CuMoSi$_2$ (Immm, #71) was studied in DFT-r2SCAN, where its theoretical density equals 6.86 g/cc, its decomposition energy (negative if stable) equals 329 meV atom⁻¹, its atomisation energy per atom equals 4.74 eV per atom and its density of states at the Fermi level equals 0.31 per eV per atom.
Mo$_2$MgCuN$_3$ (P3m1, #156) was studied in DFT-r2SCAN, where its theoretical density equals 7.47 g/cc, its decomposition energy (negative if stable) equals 61 meV atom⁻¹, its atomisation energy per atom equals 5.17 eV per atom and its density of states at the Fermi level equals 0.15 per eV per atom.
Within DFT-r2SCAN, Zn$_3$BN$_3$ (P3, #143) is found to have a theoretical density of 4.88 g/cc, a decomposition energy (negative if stable) of 83 meV atom⁻¹ and an atomisation energy per atom of 3.90 eV per atom.
Mn2RuGa (F-43m) was studied in DFT-r2SCAN, where its theoretical density equals 8.37 g/cc, its decomposition energy (negative if stable) equals -36 meV atom⁻¹ and its density of states at the Fermi level equals 0.34 per eV per atom.
VSbF$_8$ (C2, #5) was studied in r2SCAN+rVV10, where its theoretical density equals 3.89 g/cc, its decomposition energy (negative if stable) equals 45 meV atom⁻¹ and its atomisation energy per atom equals 4.26 eV per atom.
Within r2SCAN+rVV10, Au2SnMoS6 (P1) is found to have a theoretical density of 5.99 g/cc, a decomposition energy (negative if stable) of 39 meV atom⁻¹ and an atomisation energy per atom of 4.01 eV per atom.
Mn$_4$MoTa (P6$_3$mc, #186) (NM calculation) was studied in DFT-r2SCAN, where its theoretical density equals 11.01 g/cc, its atomisation energy per atom equals 4.25 eV per atom and its density of states at the Fermi level equals 1.391 per eV per atom.
Within DFT-r2SCAN, Ir2SiO6 (P-421m) is found to have a theoretical density of 9.64 g/cc, a decomposition energy (negative if stable) of 85 meV atom⁻¹, an atomisation energy per atom of 5.55 eV per atom and a density of states at the Fermi level of 0.30 per eV per atom.